Simulation summary

Within DFT-r2SCAN, BiSbSTe<sub>2</sub> (space group Imm2) is found to have a computed band gap of 0.00 eV. Within OFR2, Mg<sub>2</sub>SnHg<sub>2</sub>Te<sub>5</sub> (space group R3m) is found to have a computed band gap of 0.00 eV. C<sub>5</sub>H<sub>8</sub>Te<sub>3</sub> (space group C2/c) was studied in DFT (LDA), where its computed band gap equals 0.93 eV. Within DFT-PBEsol, Pb<sub>2</sub>Cd<sub>2</sub>SnSe<sub>5</sub> (space group R3m) (R3m-ordered, unlike-pair fraction 12%) is found to have a computed band gap of 0.26 eV.